compound, space group, method, remark, mixing enthalpy with respect to P21/c Sn3O4 and P21/c Pb3O4 [meV atom⁻¹]
Pb5SnO8, P-1, HSE06, doubtful: it includes the strain energy of another functional's geometry, -104.8